DFT results

When the (11-20) surface plane of Cd2AsCl in P3m1 (8.9 Å thin film) is calculated with r²SCAN, the VBM depth below vacuum is 5.3 eV.
We ran DFT-LDA on AgInCl4 in P-1 and found that its effective mass of electrons is 0.43 mₑ.
We ran PET-OMat-S (machine-learned potential) on InB3P2Sb2 in R3m and found that its V/N is 18 Å3/atom.
We ran PBEsol+D3(BJ) on Ge at the P position in zinc tin phosphide (ZnSnP2) in P-4m2 (1 out of 16) (remark: doubtful: it includes the strain energy of another functional's geometry) and found that its ΔE_sub is 1.1 eV.
We ran GGA-PBE on the (11-20) surface plane of InGa4As5 in R3m (8.3 Å thin film) and found that its EA is 3.9 eV.
When a neutral missing Ge atom in 2H-SiGe (supercell of 36 atoms, under germanium-rich conditions) is calculated with r2SCAN+rVV10 (remark: doubtful: it includes the strain energy of another functional's geometry), the ΔE_f is 3.7 eV.
We ran GGA-PBEsol on the (110) surface plane of Fe3NiB2 in Fmm2 (7.2 Å thin film) and found that its mean distance to the closest neighbouring atom is 2.029 Å, its distance between the top and bottom atomic planes of the slab is 6.369 Å and its shortest interatomic distance d_min is 1.904 Å.
When Ti at the In position in NaInSe2 in R-3m (25% Ti substitution) is calculated with WC (remark: doubtful: the moment doesn't fit the electron count, so bands are partly filled on this k-mesh), the total spin moment per cell is 0.719 μ_B and the maximum local spin moment is 0.486 μ_B.
When Hg at the Au position in PtAu in P-6m2 (1 out of 18) is calculated with GGA-PBEsol, the density of states within about 0.4 eV of the Fermi energy is 0.554 states/eV per atom.
When the (100) surface plane of Cd2ZnTe3 in I-4m2 (6.9 Å thin film) is calculated with PET-MAD-S 1.6+D3(BJ) (machine-learned potential), the specific surface energy is 0.4 J/m^2.
We ran PBE+D3(BJ) on As at the Se position (next to 3 Ti) in ZrTiS2Se2 in P3m1 (12.5% As substitution) (remark: doubtful) and found that its total spin moment per cell is 0.252 μ_B and its maximum local spin moment is 0.034 μ_B.
We ran r²SCAN on a neutral Si antisite on the Ni site in CoNiSi4 in R-3m (relative to the pure elements, supercell of 24 atoms) and found that its ΔE_f is 3.5 eV.
When Zn2Cd3S4Te in I-4m2 is calculated with GGA-PBEsol, the effective mass of electrons is 0.10 mₑ.
When HfZr2TiSi4 in Pm is calculated with PET-OMAD-S (machine-learned potential), the bulk modulus is 141 GPa.
When WPb2 in P6222 is calculated with GGA-PBE, the density of states within about 0.2 eV of the Fermi energy is 0.676 states/eV per atom.
We ran GGA-PBE on the (001) surface plane of rocksalt sodium chloride in Fm-3m (14.0 Å thin film) (remark: doubtful: it includes the strain energy of another functional's geometry) and found that its specific surface energy is 0.1 J/m^2. Experimentally, the (001) surface of NaCl (Fm-3m) has a surface energy of 0.3 J/m² ((001) face, extrapolated to 0 K, cleavage or contact angle).